## monoclinic Fe2PdO (Cm)
DFT-r2SCAN results
resistivity–mean free path product along the worst axis: 199 ×10⁻¹⁶ Ω m²

## monoclinic CuMnInSe3 (Cm)
r2SCAN+rVV10 results
vibrational free energy F_vib at T = 200 K: -5 meV/atom